First-principles data

second transition state in the aqueous cleavage of the Ga-P bond of Ga(OH)2(H2O)-PH2 (a cluster model of GaP) by acid hydrolysis with H3O⁺, 1 further explicit water, etchant at 1 mol/L, hydrolysis; at this point: Ga-P breaks by ωB97M-V/SMD//B3LYP-D4 → Ga-P Wiberg bond order (bond to the leaving group) 0.06, intrinsic atomic orbital charge on the central Ga 1.43 e, intrinsic atomic orbital charge on the leaving P 0.05 e
first transition state for hydrolysis of the Ga-P bond of the GaP cluster model Ga(OH)2(H2O)-PH2 in aqueous solution, 1 further explicit water, in pure water, hydrolysis; at this point: 3 H transfers by ωB97M-V/SMD//B3LYP-D4 → Ga-P Wiberg bond order (bond to the leaving group) 0.75, intrinsic atomic orbital charge on the central Ga 1.16 e, intrinsic atomic orbital charge on the leaving P -0.04 e
first-formed intermediate in the aqueous reaction of HF with the GaP model cluster Ga(OH)2(H2O)-PH2 that cleaves the gallium–phosphorus bond, no further explicit waters, etchant at 1 mol/L, a path on which the metal first binds the new group; at this point: with the bond whole and a new group other than water on the metal by ωB97M-V/SMD//B3LYP-D4 → Ga-P Wiberg bond order (bond to the leaving group) 0.96, intrinsic atomic orbital charge on the central Ga 1.16 e, intrinsic atomic orbital charge on the leaving P -0.21 e, Ga-F Wiberg bond order (new bond) 0.56